{"formula": "gaseous Li(iPr-amd)", "case": "iPr-amd: N,N'-diisopropylacetamidinato", "xc": "PBE0-D3(BJ)", "dipole moment of the molecule, μ [D]": 1.89, "highest occupied molecular orbital (HOMO) energy [eV]": -4.96, "calculated HOMO-LUMO energy gap [eV]": 4.42, "vibrational zero-point energy [kJ/mol]": 641.9, "S°_298 [J/(mol K)]": 476, "strongest IR band position (harmonic) [cm⁻¹]": 1563}
{"formula": "amorphous Si3N4 with 4.3 NH2 and 4.3 NH per nm²", "case": "MoO2Cl2 adsorbed on a full inhibitor layer of trichloro(propyl)silane (bound by Si(nPr)Cl3 + H* → SiC3H7Cl2* + HCl; 2.6 per nm²), 1.16 nm² cell, gas at 10 Pa", "xc": "transition-state theory on HSE06-D3(BJ)//r2SCAN+rVV10", "remark": "not checked against measurements; one patch of a glass that a learned potential made; the slab has a lower form; with estimated vibrations", "log10 of the equilibrium fractional coverage of the molecular (non-dissociated) precursor state at 400 °C, ignoring its reactions": -8.4}
{"formula": "titanium disilicide (TiSi2)", "sg": "Fddd, no. 70", "case": "(111) facet, outer planes as cut: Si/Si/Ti/Ti at depths of 0.0/0.9/1.3/2.2 Å, axes: 4.8 × 8.3 × 8.5 Å", "xc": "RPBE//rev-vdW-DF2", "remark": "not checked against measurements", "surface energy [J/m^2]": 1.42}
{"formula": "diplatinum silicide (Pt2Si)", "sg": "I4/mmm, no. 139", "case": "jump of one host Pt atom into a neighboring Pt vacancy, 2.98 Å jump with fractional vector 0, 0, -0.5", "xc": "PBEsol + a wind-force scattering model", "remark": "the same calculation in r2SCAN missed its lab check; the scattering model may not suit this case; the calculated sign isn't robust; its sign is often wrong in transition metals; the jump passes through an intermediate minimum", "K (= Z*w·ρ, j ∥ jump direction, negative along the electron flow) [μΩ cm]": 12}
{"formula": "*CHOH → *HCO + *H over Ru(0001)", "xc": "harmonic transition-state theory on optB88-vdW//rev-vdW-DF2", "remark": "the same calculation in rev-vdW-DF2 missed its lab check on barriers", "base-10 logarithm of the forward reaction rate constant in s⁻¹ at 200 °C": 7.1, "base-10 logarithm of the forward reaction rate constant in s⁻¹ at 300 °C": 8.2, "base-10 logarithm of the forward reaction rate constant in s⁻¹ at 400 °C": 9.0, "300 °C reverse rate constant per site at unit coverages, log10(k/s⁻¹)": 1.8}
{"formula": "Si32P4O74 supercell representing PSG with Si/P = 8", "case": "reaction Si-O + H2O → Si-OH + H-O of one molecule with one Si-O bond, at one 1.62 Å bond picked as typical, with the attacked Si bonded to 4 O, and the leaving O to 2 Si at an angle of 148° to the bond", "xc": "r2SCAN+rVV10", "remark": "this method missed its lab check on reaction energies; the glass is a bond-switching model", "reaction energy relative to the gas-phase molecule and the pristine glass (negative = exothermic) [eV]": 0.41}
{"formula": "adsorbed SiH3CH3 on Co/Si-terminated CoSi(100)", "xc": "optB88-vdW//rev-vdW-DF2", "remark": "the same calculation in rev-vdW-DF2 missed its lab check on binding energies", "free energy of adsorption with harmonic vibrational contributions at 200 °C and 10 Pa [eV]": 0.09, "free energy of adsorption with harmonic vibrational contributions at 300 °C and 10 Pa [eV]": 0.33, "free energy of adsorption with harmonic vibrational contributions at 400 °C and 10 Pa [eV]": 0.58}
{"formula": "SiO2 on (110)-oriented Si", "case": "Si atom (bonded to 1 H at 1.52 Å, 1 O at 1.72 Å and 3 Si at 2.35 to 2.43 Å; bonded to the added H; 0.5 Å into the Si from the interface) at interstitial H (charge -1; 0.1 Å into the Si from the interface) in a stack", "xc": "HSE06 ΔSCF", "remark": "atoms' shifts narrowly missed their lab check; one small model of the interface; the frozen core made Si's shifts 12% too large in test molecules", "silicon 2p core-electron binding energy relative to its average inside the Si with the defect absent [eV]": -0.13}
{"formula": "aniline adsorbed on amorphous SiO2 with 2.1 OSiMe3 and 2.1 OH per nm²", "case": "coverage 0.69 per nm², intact", "xc": "RPBE-D3//r2SCAN+rVV10", "remark": "not checked against measurements; distant slab atoms move, so it may depend on the cell's size; one small patch, and a learned potential made the glass; the surface is metastable, as it has a lower form", "energy of adsorption, negative when adsorption is favorable [eV]": -0.78}
{"formula": "amorphous phase of ZrO2", "case": "one Ar atom, at one cell's lowest site, centred 2.13 Å from the nearest atom of the undisturbed glass, closest contact Ar to O 2.62 Å", "xc": "PBE0-D3(BJ) on r2SCAN+rVV10 geometries", "remark": "not checked against measurements; a learned potential made the glass", "solution energy (relative to the free gas, negative if bound) [eV]": 1.25}
{"formula": "Ta-doped Σ9 (114)[1-10] symmetric tilt grain boundary in bcc Mo", "case": "substituting for Mo, 4.75 solute atoms per nm²", "xc": "PBEsol + Landauer transport", "remark": "the same calculation in r2SCAN missed its lab check on pure metals' clean boundaries; may not be converged", "solute-induced increase in specific grain boundary resistance [fΩ m²]": -0.045, "RA [fΩ m²]": 0.794, "average reflection probability R [%]": 50.2, "Landauer–Büttiker conductance per unit area [×10¹⁵ S/m²]": 0.6318}
{"formula": "amorphous InGaZnO4", "case": "O atom (bonded to 1 In, 1 Ga and 1 Zn; 2.46 Å from the defect) at an O vacancy holding one H (charge +1; as H on metal; the missing O was bonded to 2 Ga and 1 Zn; nearest metals Zn at 2.2 Å, Ga at 2.2 Å, Ga at 2.4 Å, Zn at 2.8 Å and Ga at 3.2 Å)", "xc": "HSE06 on r2SCAN geometries", "remark": "such values missed their lab check; a learned potential made the glass", "¹⁷O quadrupolar coupling constant C_Q [MHz]": 5.57}
{"formula": "reactant complex of the gas-phase oxidative addition Ru(dmbd)(CO)2 + CH3CH2I → Ru(C2H5)(dmbd)I(CO)2", "case": "singlet; dmbd: 2,3-dimethylbutadiene", "xc": "ωB97X-D3(BJ)", "length of the C–I bond that is cleaved in the reaction [Å]": 2.13, "Mayer bond order of the C–I bond broken in the reaction": 1.00, "r(Ru–C) for the bond made in the reaction [Å]": 3.81, "bond order (Mayer) of the Ru–C bond formed on going from reactants to products": 0.00, "r(Ru–I) for the bond made in the reaction [Å]": 2.68, "bond order (Mayer) of the Ru–I bond formed on going from reactants to products": 0.56}
{"formula": "monoclinic HfO2", "sg": "P21/c", "case": "interstitial Ar", "xc": "DD-RSH-CAM", "remark": "the carriers may be the host's own; a lower state may be missing; this method missed its lab check", "(0/2+) thermodynamic transition level above the valence band edge [eV]": 2.35, "(0/2+) thermodynamic transition level below the conduction band edge [eV]": 4.43, "(−/0) thermodynamic transition level above the valence band edge [eV]": 6.21, "(−/0) thermodynamic transition level below the conduction band edge [eV]": 0.57}
{"formula": "non-crystalline Ga-Zn oxide of metal composition Ga:Zn = 2:1", "case": "Zn atom (bonded to 5 O; 2.88 Å from the defect) at an O vacancy holding one H (charge -1; as H on metal; the missing O was bonded to 2 Ga and 1 Zn; nearest metals Ga at 1.3 Å, Ga at 2.0 Å, Zn at 2.1 Å, Ga at 3.1 Å and Ga at 3.3 Å)", "xc": "HSE06 on r2SCAN geometries", "remark": "such values missed their lab check; a learned potential made the glass; metals trap two of the electrons, and in HSE06 such forms are almost never as stable as charge +1", "⁶⁷Zn NQCC (C_Q) [MHz]": -15.5}
{"formula": "*CH2CO → *CHCO + *H over Pt(111)", "xc": "rev-vdW-DF2", "remark": "this method missed its lab check", "activation energy from the adsorbed reactant [eV]": 0.71, "apparent activation barrier, referenced to the gas-phase reactant [eV]": -1.14}
{"formula": "gas-phase dissociation AlH(OMe) → Al(OMe) + H", "xc": "CCSD(T)//ωB97X-D3(BJ)", "remark": "not checked against measurements", "BDE at 0 K [eV]": 1.41}
{"formula": "the reaction cyclo[C(CCH2)CCHCHCH]* → cyclo[C(CCH)CCHCHCH]* + H* on Al/Ni-terminated NiAl(110)", "xc": "r2SCAN+rVV10//rev-vdW-DF2", "remark": "the same calculation in rev-vdW-DF2 missed its lab check", "activation energy from the adsorbed reactant [eV]": 1.03}
{"formula": "amorphous multicomponent oxide with In, Ga and Zn cations in a mole ratio of 1:3:2", "case": "O atom (bonded to 2 Ga and 1 Zn at 1.83 to 1.94 Å), defect-free, quenched sample 7", "xc": "LAK on r2SCAN geometries", "remark": "such values missed their lab check; a learned potential made the glass", "¹⁷O quadrupolar coupling constant C_Q [MHz]": 5.28}
{"formula": "monoclinic ZrO2, space group P21/c, with Sc on 6.25% and V on 6.25% of cation sites", "case": "stress-free, one quasi-random Zr28Sc2V2O64 cell", "xc": "r2SCAN+rVV10", "remark": "not checked against measurements", "mean electronic dielectric constant": 5.07}
{"formula": "reaction Rh(cod)(Cp)* → Rh(cyclo[CH2CH2CHCHCH2CHCHCH])(Cp)* + H* on Rh(111) precovered with 3.8 NH per nm²", "case": "1.57 nm² cell, cod: 1,5-cyclooctadiene", "xc": "r2SCAN+rVV10//rev-vdW-DF2", "remark": "the same calculation in rev-vdW-DF2 missed its lab check on clean surfaces' barriers; the slab's lower magnetic state isn't used; it binds differently on the clean surface", "ΔΔE_TS (covered − clean, each vs. gas phase) [eV]": 0.37}
{"formula": "Ruddlesden-Popper-type Sr3Ti2O7 in which Sr is partly replaced by La and Na (1 and 1, respectively, per 2 formula units)", "case": "lowest arrangement found, stress-free, space group P1, the ideal Ruddlesden-Popper cell's axes a ≤ b, single domain at 0 K and fixed strain", "xc": "DFT-LDA", "remark": "the same calculation in r2SCAN+rVV10 missed its lab check; the cell is polar, so this may be a frozen ferroelectric's response", "minimum principal static relative permittivity": 21.1, "principal static dielectric constant ε2 (ε1 ≤ ε2 ≤ ε3)": 82.8, "max. principal static k-value": 104}
{"formula": "hydroxyl-terminated wurtzite ZnO(0001) with bridging OH at a surface density of 5.6 nm⁻²", "case": "C atom (in C2H3O2; bonded to 2 O and C) of reacted acetic acid (split into C2H3O2 (on Zn) and H (on O)), coverage 0.92 per nm²", "xc": "HSE06 ΔSCF on r2SCAN+rVV10 geometries", "remark": "not checked against measurements; the slab has an unscreened polarization field; other products may be lower; less sure, as electrons probably drifted into a level that the hole pulls down", "C 1s binding energy shift relative to C bonded to 2 O and C in gas-phase AcOH [eV]": -3.29}
{"formula": "reaction Cu(acac)2* → Cu(acac)* + acac* on Al-terminated θ-CuAl2(001) precovered with 1.1 acac per nm²", "case": "1.83 nm² cell, acac: acetylacetonate", "xc": "harmonic transition-state theory on rev-vdW-DF2", "remark": "this method missed its lab check on clean surfaces' barriers; it may split as it lands; the barrier may be far too high, as the path may not begin at the reactant's lowest pose; the surface itself rearranges; may be too fast, as any rise to the separated fragments isn't counted", "base-10 logarithm of the forward reaction rate constant in s⁻¹ at 200 °C": -0.1, "base-10 logarithm of the forward reaction rate constant in s⁻¹ at 300 °C": 2.2, "base-10 logarithm of the forward reaction rate constant in s⁻¹ at 400 °C": 3.8}
{"formula": "adsorbed CoI2 on Al/Co-terminated CoAl(110)", "xc": "rev-vdW-DF2", "ΔZPE_ads [eV]": 0.02, "net Bader charge of the adsorbate [e]": -1.06, "work function shift on adsorption at 1 adsorbate per 0.91 nm² [eV]": -0.51, "largest harmonic frequency of the adsorbed species [cm⁻¹]": 230}
{"formula": "amorphous In-Ga-Zn oxide (In:Ga:Zn = 2:2:1)", "case": "Ga atom (bonded to 4 O at 1.82 to 1.89 Å), defect-free, quenched sample 3", "xc": "r2SCAN with semicore states", "remark": "such values missed their lab check; a learned potential made the glass", "gallium-71 quadrupolar coupling C_Q [MHz]": 13.2}
{"formula": "the gas-phase dissociative ionization e⁻ + SI2 → SI + I⁺ + 2 e⁻", "xc": "ωB97M-V//ωB97X-D3(BJ)", "remark": "not checked against measurements", "thermodynamic energy threshold E_thr at 0 K [eV]": 11.85}
{"formula": "Ru/Si-terminated CsCl-structured RuSi(110) with adsorbed cyclo[C(CH2CH3)(SiI3)CHCHCHCH]", "xc": "r2SCAN+rVV10//rev-vdW-DF2", "remark": "the same calculation in rev-vdW-DF2 missed its lab check", "Ead (negative = bound) [eV]": -1.53, "E_form using CH4, SiH4, HI and H2 gases as references [eV]": 4.34}
{"formula": "doubly H-occupied O vacancy in amorphous indium gallium zinc oxide (In:Ga:Zn = 5:1:3)", "case": "6 sampled sites that can trap electrons, Fermi level at the conduction band minimum", "xc": "HISS", "remark": "a learned potential made the glass; not checked against measurements", "fraction of sites with thermodynamically stable charge state +2 [%]": 100}
{"formula": "4H-carborundum", "case": "Mo interstitial", "xc": "r2SCAN with HSE06 band edges", "remark": "a lower state may be missing; such peaks were too low in GaN", "luminescence band maximum for radiative capture of a hole by the defect with charge 0 [eV]": 1.60}
{"formula": "interstitial Mo in amorphous Zr2Al2O7", "case": "charge +2, Fermi level at mid-gap, mean over cells' lowest sites", "xc": "PBEsol on r2SCAN geometries", "remark": "not checked against measurements; a learned potential made the glass", "formation energy with μ_Mo = E(bulk Mo) [eV]": 1.67, "E_sol (ref. free Mo atom) [eV]": -5.45}
{"formula": "gaseous CdF", "case": "name: cadmium monofluoride", "xc": "binary-encounter-Bethe (BEB) theory on Hartree-Fock orbitals with an ωB97M-V threshold", "remark": "not checked against measurements", "total electron ionization cross section at 70 eV [Å²]": 4.99, "total electron ionization cross section at 100 eV [Å²]": 5.16, "total electron ionization cross section at 200 eV [Å²]": 4.61, "total electron ionization cross section at 500 eV [Å²]": 3.04, "total electron ionization cross section at 1000 eV [Å²]": 1.94}